DFT results

crystal	case	functional	remark	log10 of the reactive sticking coefficient at 300 °C, neglecting site blocking by the layer
the reaction NH3* → NH2* + H* on Mo(110) precovered with 6.2 I per nm²	1.12 nm² cell	harmonic transition-state theory on optB88-vdW//rev-vdW-DF2	the same calculation in rev-vdW-DF2 missed its lab check on clean surfaces' barriers; any barrier to entering the layer is left out	-4.0
the reaction CH3CH2OH* → CH2CH2OH* + H* on Ir(111) precovered with 2.9 PF3 per nm²	1.03 nm² cell	harmonic transition-state theory on rev-vdW-DF2	this method missed its lab check on clean surfaces' barriers; any barrier to entering the layer is left out	-2.7
H2O* → OH* + H* on Ru(0001) with 1.3 1,5-cyclooctadiene molecules per nm² preadsorbed	1.59 nm² cell, cod: 1,5-cyclooctadiene	harmonic transition-state theory on optB88-vdW//rev-vdW-DF2	the same calculation in rev-vdW-DF2 missed its lab check on clean surfaces' barriers; any barrier to entering the layer is left out	-3.5
N2H4* → NH2NH* + H* on Rh(211) precovered with 1.7 hfac nm⁻²	1.78 nm² cell, hfac: hexafluoroacetylacetonate	harmonic transition-state theory on r²SCAN+rVV10//rev-vdW-DF2	the same calculation in rev-vdW-DF2 missed its lab check on clean surfaces' barriers; the layer has a lower arrangement that the search missed; the barrier may be too high, as the path starts above the reactants' lowest state; the layer rearranges into a higher form than its reference, and a lower one may exist; the search may have missed a lower arrangement of the layer; any barrier to entering the layer is left out; the slab's lower magnetic state isn't used	0.0
decomposition of Si3H8* to SiH3SiH2SiH2* + H* over silicon-terminated Mo3Si(110) with preadsorbed fluorine (14.8 atoms/nm²)	simulation cell of 1.35 nm² in the surface plane	harmonic transition-state theory on r²SCAN+rVV10//rev-vdW-DF2	the same calculation in rev-vdW-DF2 missed its lab check on clean surfaces' barriers; the layer has a lower arrangement that the search missed; the surface itself rearranges; counts from the reactant's rearranged layer; the top may be too high, as its layer is in a higher form than the reactant's; may include a further rebuilding of the surface; any barrier to entering the layer is left out	-5.6